Computed values

Calculations on O interstitial in low-density amorphous InGaZnO4 (4.75 g/cm³) (at a site where it rests at charge 0 as a peroxide ion, with O bonded to Ga at 1.90 Å, In at 2.28 Å, and O bonded to Zn at 2.15 Å, In at 2.25 Å, In at 2.26 Å) with hybrid DFT (HSE06) (remark: a learned potential made the glass; not checked against measurements, and a related check on crystals missed; a single hole may be bound too weakly; one site in one model; includes a lasting rearrangement of the glass; a lower form of another sort isn't counted) yield a double acceptor level (1−/2−) below Ec of 1.87 eV and a double acceptor level (1−/2−) above Ev of 0.74 eV.

With hybrid DFT (HSE06), we obtain for Cl on O's site in amorphous Ga-Zn oxide (Ga:Zn = 5:1) (at an O site originally bonded to Ga at 1.86 Å, Ga at 1.86 Å, Ga at 1.95 Å) (remark: a learned potential made the glass; not checked against measurements; one site in one model; one of its charges may have a lower form; the ion has left its site, so it's more like an interstitial near a neutral vacancy; includes a lasting rearrangement of the glass) a transition level (1+/1−) below Ec of 0.07 eV.

Calculations on self-trapped holes (a peroxide at charge +2) in amorphous Ga-Zn oxide (Ga:Zn = 1:5) (localized within a few Å of a VBM O site, initial d(O–Zn) = 1.90, 1.98, 1.98, 2.01 Å) with DD-PBE0 (remark: a learned potential made the glass; not checked against measurements, and a related check on crystals missed; a single hole may be bound too weakly; one site in one model; includes a lasting rearrangement of the glass) yield a double donor level (2+/1+) below Ec of 1.65 eV, a donor level (1+/0) below Ec of 2.73 eV, a double donor level (2+/1+) above Ev of 1.96 eV and a donor level (1+/0) above Ev of 0.87 eV.

With DD-RSH-CAM, we obtain for Y on Mo's site in 2H-MoS2 [P63/mmc] (remark: this method missed its lab check) a double acceptor level (1−/2−) below Ec of 0.51 eV.